## Zr4Rh7Si6 (Im-3m)
DFT (r2SCAN) results
ΔEf: -1.07 eV per atom